Computed values

An O atom (of a hydroxyl; neighbours Ga at 1.85 Å (which has 4 O), In at 2.22 Å (5 O); H at 0.983 Å; 0.98 Å from the defect) at interstitial H (charge -1; as a hydroxyl; nearest metals Ga at 2.3 Å, In at 2.6 Å, Zn at 3.0 Å, Ga at 3.1 Å and In at 3.1 Å) in low-density non-crystalline InGaZnO4 (mass density 4.75 g/cm³) was studied in LAK on r²SCAN geometries (remark: such values missed their lab check; a learned potential made the glass; metals trap two of the electrons, and in HSE06 such forms are almost never as stable as charge +1; the sign means little, as η is near 1), where its ¹⁷O quadrupole coupling constant (C_Q) equals 6.15 MHz and its quadrupole asymmetry parameter η equals 0.93.